Simulation summary

PET-OMat-S (machine-learned potential) predicts that the (110) surface of TaCo2Al (space group P4/mmm) (7.9 Å film) has a γ_surf of 2.2 J/m^2.
GGA-PBEsol gives a (010)-oriented surface of Sc₄InN₅ (space group Immm, #71) (4.5 Å film) a conduction band minimum below the vacuum level of 2.9 eV.
HSE06@PBE gives a (100)-oriented surface of GeSiO₄ (space group Cmmm, #65) (6.1 Å film) a calculated smallest direct gap of 5.182 eV.
GGA-PBEsol gives YInTeSe (space group R3m) a lattice constant a of 4.192 Å, a c of 23.34 Å, a density ρ of 5.754 g/cm³, a mean NN distance of 3.009 Å and a minimum atomic pair distance r_min of 2.853 Å.
r2SCAN meta-GGA gives a (010)-oriented surface of SnGe (space group Imm2, #44) (21.5 Å film, hydrogen-capped) a vacuum work function of 4.5 eV.
GGA-PBEsol gives TiHfCN (space group P4/mmm, #123) a heat of formation of -1.4 eV per atom.
GGA-PBEsol gives hexagonal close-packed Ir a density of electronic states g(E) within roughly 0.2 eV on either side of the Fermi level of 1.151 states/eV per atom.
PBE+D3(BJ) predicts that a (0001)-oriented surface of hcp La (9.1 Å film) (remark: doubtful: it includes the strain energy of another functional's geometry) has a γ_surf of 1.0 J/m^2.
r2SCAN meta-GGA predicts that AlCu (space group P4/mmm, #123) has a bulk modulus of 128 GPa.
LAK predicts that SnGeTe₂ (space group Cm, #8) has a calculated bandgap energy of 0.2 eV.
r2SCAN meta-GGA gives a (001)-oriented surface of cubic RuSe₂ (5.9 Å film) an ionization energy of 5.0 eV.
DFT-LDA predicts that Hf₂N₂ClBr (space group R3m, #160) (remark: doubtful: it includes the strain energy of another functional's geometry) has a heat of formation of -2.2 eV per atom.
PBE+D3(BJ) predicts that a sheet of 1T-SnSe2 (space group P-3m1) (5 layers) has an ionization energy of 5.8 eV.
MACE-MPA-0 (machine-learned potential) gives a neutral indium vacancy (next to 4 P) in In₃P₂As (space group P3m1, #156) (24-atom cell, from the pure elements) an energy of formation of 3.1 eV.
GGA-PBE gives the (110) surface of thortveitite (Sc2Si2O7) (space group C2/m) (15.4 Å film) a mean NN distance of 1.721 Å, a z_max − z_min of the slab's atomic positions of 14.45 Å and a minimum atomic pair distance r_min of 1.622 Å.
MACE-MPA-0+D3(BJ) (machine-learned potential) gives a (010)-oriented surface of YSc₂N₃ (space group Immm, #71) (9.3 Å film) a γ_surf of 1.7 J/m^2.
DFT-LDA predicts that a neutral titanium vacancy in HfTiVN₃ (space group P3m1, #156) (24-atom cell, from the pure elements) (remark: doubtful: it includes the strain energy of another functional's geometry) has an energy of formation of 3.6 eV.
vdW-DF-cx predicts that Ir₂PdCuB₂ (space group Cc, #9) has a density of electronic states g(E) within roughly 0.4 eV on either side of the Fermi level of 0.352 states/eV per atom.
revPBE gives a (112̄0)-oriented surface of Ge₃Si (space group P3m1, #156) (6.0 Å film, hydrogen-capped) an ionization energy of 5.0 eV.
GGA-PBE gives InGa₂Al₃P₆ (space group Cm, #8) a Ga–neighbour distance averaged over the 4 closest atoms of 2.382 Å and an In–neighbour distance averaged over the 4 closest atoms of 2.545 Å.
GGA-PBE gives a neutral palladium self-interstitial in 1T-PdTe₂ (27-atom cell, Te-rich) (remark: doubtful: it includes the strain energy of another functional's geometry) an energy of formation of 1.9 eV.
GGA-PBEsol predicts that selenium substituting for iodine in a sheet of ZnI₂ (1 in 24) has an ionization energy of 5.8 eV.
HSE06@PBE gives a (112̄0)-oriented surface of CdZnTe₂ (space group P3m1, #156) (6.6 Å film) a calculated smallest direct gap of 2.667 eV.
SevenNet-0 (machine-learned potential) gives MoTaV₂O₈ (space group Cm, #8) (remark: doubtful: the cell and its end members may not have kept one structure) a formation energy referenced to the Cm phases of MoV₃O₈ and MoTa₃O₈ of -94.71 meV/atom.
r2SCAN meta-GGA gives a (101̄0)-oriented surface of AlN (16.2 Å film) a γ_surf of 2.4 J/m^2.
DFT-LDA gives a (010)-oriented surface of CdSb (space group Pbca, #61) (4.1 Å film) an ionization energy of 4.7 eV.
r2SCAN meta-GGA predicts that Sn substituting for In (next to 4 As) in In2Ga2As3Sb (space group R3m) (1 in 8) (remark: doubtful: it includes the strain energy of another functional's geometry) has a ΔE_sub of 1.0 eV.
r2SCAN+rVV10 gives ZrSSe (space group P6₃mc, #186) (remark: doubtful) a density of electronic states g(E) within roughly 0.4 eV on either side of the Fermi level of 0.155 states/eV per atom.
HSE06@PBE predicts that the (110) surface of rock-salt PbTe (space group Fm-3m) (18.6 Å film) has an ionization energy of 5.1 eV. When PbTe (Fm-3m) is measured, the ionisation energy is 4.9 eV (photoemission threshold).
GGA-PBE gives a (110)-oriented surface of HfTiN₂ (space group P4/mmm, #123) (4.4 Å film) a γ_surf of 1.4 J/m^2.
PBE+D3 gives fluorine substituting for oxygen (2-fold site) in Al₂H₃P₃O₉ (space group P6₃/m, #176) (1 in 18) a total spin magnetic moment of the cell of 1 μB and a max. atomic spin moment m_s of 0.682 μB.
GGA-PBE gives rock-salt TaC a density of electronic states g(E) within roughly 0.2 eV on either side of the Fermi level of 0.320 states/eV per atom and a Fermi velocity averaged over the Fermi surface of 9.473 10⁵ m/s.